First-principles data

Compound; Symmetry; Case; Method; Remark; Result
cubic C; #227; complex of a Ge substitutional and a S substitutional, charge -1, spin 1/2, about Cs symmetry, nucleus: C with 4 C at 1.51 to 1.55 Å, 5.3 Å from the atom with the most spin, mean of 2 alike; r2SCAN on HSE06 geometries; in a test radical the isotropic part was over 25% off the all-electron value; "isotropic ¹³C hyperfine coupling a 19.5 MHz; axial ¹³C hyperfine coupling b (A∥ = a + 2b) 1.05 MHz"
3C-SiC; F-43m; Co on Si's site, 3C polytype, charge -2, spin 3/2, about Td symmetry, nucleus: C with 4 Si at 1.87 to 1.90 Å, 4.77 Å from the atom with the most spin, mean of 12 alike; PBEsol on HSE06 geometries; -; "isotropic ¹³C hyperfine coupling a 6.60 MHz; axial ¹³C hyperfine coupling b (A∥ = a + 2b) 0.45 MHz; net spin on the atom (in its Voronoi cell) 0.013 electrons"